Simulation summary

Calculations on AlScO3 (Pm-3m) with DFT-PBEsol yield a reciprocal of the direction-averaged inverse hole effective mass of 0.647 m0.

Calculations on ZnSiO3 (Pbcm) with DFT-r2SCAN yield a reciprocal of the direction-averaged inverse hole effective mass of 1.546 m0.

Calculations on Ga3AlO6 (Cm) with DFT-PBEsol yield a reciprocal of the direction-averaged inverse hole effective mass of 3.958 m0.

Calculations on Sn6Pb2SSe5Te2 (Pm) with GLLB-SC yield a reciprocal of the direction-averaged inverse hole effective mass of 0.780 m0.

With DFT-PBE, we obtain for Pb2SnTiO6 (Pmm2) (remark: doubtful) a reciprocal of the direction-averaged inverse hole effective mass of 0.678 m0.

Calculations on MgZn2O3 (Cm) (+2.4% uniaxial strain along [100]) with DFT-PBE (remark: doubtful: the differences between the cells may be largely numerical noise or rounding) yield a reciprocal of the direction-averaged inverse hole effective mass of 0.745 m0.

Calculations on a two-dimensional structure of GeBiSbTe4 with revPBE yield a reciprocal of the direction-averaged inverse hole effective mass of 0.347 m0.

With TPSS, we obtain for MgSn5O6 (Pm) (at 2.5 GPa) a reciprocal of the direction-averaged inverse hole effective mass of 0.779 m0.

With DFT (LDA), we obtain for WAs2O7 (P21/c) (+2.4% biaxial strain in the (010) plane) (remark: doubtful) a reciprocal of the direction-averaged inverse hole effective mass of 3.049 m0.

Calculations on KSrCO3F (P-6m2) with PBE+D3(BJ)-ATM (remark: doubtful) yield a reciprocal of the direction-averaged inverse hole effective mass of 1.949 m0.

Calculations on cubic perovskite KNbO3 (on the lattice of RbNbO3) with DFT-PBE (remark: doubtful) yield a reciprocal of the direction-averaged inverse hole effective mass of 1.564 m0.

Calculations on Be4I5Br3 (P1) (at 0.5 GPa) with PBE+D3(BJ) (remark: doubtful) yield a reciprocal of the direction-averaged inverse hole effective mass of 2.311 m0.

Calculations on SnSi3S8 (C2) with DFT-PBE (remark: doubtful) yield a reciprocal of the direction-averaged inverse hole effective mass of 1.899 m0.

With DFT-PBEsol, we obtain for InAlPAs (Pm) (+1.5% uniaxial strain along [010]) a reciprocal of the direction-averaged inverse hole effective mass of 0.231 m0, an E(ε) − E(0) of 1.472 meV atom⁻¹ and a stress along the uniaxial loading direction (positive for tension) of 1.378 GPa.

With DFT (LDA), we obtain for Cs2Nb2I3Br3 (Amm2) (remark: doubtful) a reciprocal of the direction-averaged inverse hole effective mass of 1.183 m0.

With DFT-PBE, we obtain for K4PtPdF12 (R-3m) (remark: doubtful) a reciprocal of the direction-averaged inverse hole effective mass of 9.335 m0.

With LDA (VWN), we obtain for Sc2BiO4Br (P4/mmm) a reciprocal of the direction-averaged inverse hole effective mass of 1.298 m0.

Calculations on Cd6S5Se (P3m1) with DFT (LDA) yield a reciprocal of the direction-averaged inverse hole effective mass of 0.285 m0, a Hill shear modulus of 18.11 GPa, a VRH Young's modulus of 49.80 GPa, an elastic tensor component C11 of 92.39 GPa and an elastic tensor component C12 of 57.17 GPa.

With DFT-PBEsol, we obtain for Sr2BiNbO6 (Pmm2) (at 8 GPa) a reciprocal of the direction-averaged inverse hole effective mass of 0.432 m0.

Calculations on K2NaAsCl6 (Fm-3m) (at 4 GPa) with DFT-r2SCAN yield a reciprocal of the direction-averaged inverse hole effective mass of 2.046 m0.

With DFT (LDA), we obtain for cinnabar-type HgTe a reciprocal of the direction-averaged inverse hole effective mass of 0.946 m0. As measured, HgTe (F-43m) has a hole mass of 0.5 m_e (density-of-states).

Calculations on 14H-SiC (P3m1) (-1.5% biaxial strain in the (10-10) plane) with PBE+D3 yield a reciprocal of the direction-averaged inverse hole effective mass of 0.710 m0. In the lab, unstrained SiC (phase not stated) shows a hole mass of 1 m_e (mean value).

Calculations on Ba2ZrTiO6 (P4/mmm) (+2.4% shear strain between [100] and [001]) with optB88-vdW yield a reciprocal of the direction-averaged inverse hole effective mass of 1.315 m0.

With DFT-PBE, we obtain for Mg5ZnO6 (C2/m) (+1.5% biaxial strain in the (010) plane) (remark: doubtful) a reciprocal of the direction-averaged inverse hole effective mass of 1.512 m0.